{"formula": "CoNiAl₂", "sg": "#123", "xc": "PBE", "remark": "doubtful: it includes the strain energy of another functional's geometry", "energy of mixing from NiAl and CoAl in the Pm-3m structure [meV/atom]": 14.26}